Computed values

Task: estimate the r2SCAN meta-GGA result for an In atom (bonded to 5 O at 2.11 to 2.21 Å) in non-crystalline InGaZnO4 (pristine structure from quench run 2) (remark: such values missed their lab check, which had only other elements; a learned potential made the glass).
Answer: quadrupole coupling C_Q of ¹¹⁵In 265 MHz and field-gradient asymmetry η 0.25